Calculated properties

compound, symmetry, case, method, theoretical widest band gap in the vicinity of the Fermi level [eV], theoretical electronic gap between occupied and empty levels [eV]
tetragonal Cd2SSe, P-4m2, "neutral Se-on-Cd antisite, 32-atom host supercell", DFT-PBEsol, 0.587, 0.587